| Formula | Symmetry | Case | Theory | Remark | Smallest-magnitude principal value of the ⁶⁹Ga hyperfine tensor [MHz] | ⁶⁹Ga A-tensor eigenvalue of intermediate magnitude [MHz] | ⁶⁹Ga A-tensor eigenvalue of largest magnitude [MHz] |
|---|---|---|---|---|---|---|---|
| β-Ga₂O₃ | C2/m | Be_Ga-Hf_Ga complex, charge +1, spin 1/2, on the Ga site with 4 O at a mean 1.84 Å and the Ga site with 6 O at a mean 2.00 Å, about C1 symmetry, nucleus: Ga with 4 O at 1.83 to 1.88 Å, 3.35 Å from the atom with the most spin | HSE06 hybrid DFT | the isotropic part lacks core polarization | -2.42 | -3.57 | -3.77 |
| wurtzite GaN | P6₃mc | Fe_Ga-O_N complex, charge +1, spin 5/2, about Cs symmetry, nucleus: Ga with 4 N at 1.94 to 1.96 Å, 3.17 Å from the atom with the most spin, mean of 2 alike | HSE06 hybrid DFT | the isotropic part lacks core polarization | 3.74 | 4.45 | 7.22 |
| zinc-blende GaP | F-43m | Zn on Ga's site next to a vacancy of P, charge +1, spin 1/2, about C3v symmetry, nucleus: Ga with 4 P at 2.36 to 2.39 Å, 3.68 Å from the atom with the most spin, mean of 6 alike | HSE06 hybrid DFT | this charge is never the stable one; the isotropic part lacks core polarization | 29.2 | 29.8 | 34.7 |
| zinc-blende GaAs | F-43m | interstitial Ta, charge +1, spin 1, about C3v symmetry, nucleus: Ga with 4 As at 2.39 to 2.61 Å and 1 Ta at 2.52 Å, 2.52 Å from the atom with the most spin | HSE06 hybrid DFT | the isotropic part lacks core polarization | -129 | -129 | -129 |